Computed values

Compound & System & Functional & Remark & Result \\
\hline
MoO2Br on Si-precovered (17.7 nm⁻²), Si-terminated Mo3Si(110) & 1.35 nm² of surface per periodic cell & optB88-vdW//rev-vdW-DF2 & the same calculation in rev-vdW-DF2 missed its lab check on clean surfaces; the surface itself rearranges; the search may have missed a lower arrangement of the layer & adsorption energy, with more negative values meaning stronger binding -3.84 eV \\
NH2 adsorbed on Si(111) with monolayer OH termination of the top Si atoms & not dissociated, surface concentration 0.87E14 cm-2 & r²SCAN+rVV10 & not checked against measurements; an idealized termination & Ead (negative values indicate attraction to the surface) -1.90 eV \\
Rh(acac)3 adsorbate on the (111) face of Rh bearing an adlayer of 15.9 zinc atoms per square nanometer & 1.57 nm² cell, acac: acetylacetonate & optB88-vdW//rev-vdW-DF2 & the same calculation in rev-vdW-DF2 missed its lab check on clean surfaces & adsorption energy, with more negative values meaning stronger binding -0.71 eV \\
CH4 adsorbed on Al/Co-terminated CoAl(110) precovered with 7.7 CH3 per nm² & 0.91 nm² cell & r²SCAN+rVV10//rev-vdW-DF2 & the same calculation in rev-vdW-DF2 missed its lab check on clean surfaces; the slab's lower magnetic state isn't used & adsorption energy, with more negative values meaning stronger binding -0.15 eV; change in adsorption energy relative to the clean surface (positive = weaker binding) -0.02 eV \\